Simulation summary

At the LDA level, tetragonal LiNi5Si2 in P4/mmm, No. 123 shows a formation energy of -0.55 eV per atom. At the r²SCAN level, V2As3 in C2/m shows a formation energy of -0.33 eV per atom.